DFT results

Calculations on Pb2BeCd3Se6 in P3m1 with HSE06 hybrid DFT yield a theoretical lowest direct bandgap of 1.594 eV and a hole effective mass (harmonic mean over directions) of 0.443 mₑ.
With r²SCAN+rVV10, we obtain for C2H6Hg in P21/c (1 GPa) a theoretical lowest direct bandgap of 4.629 eV.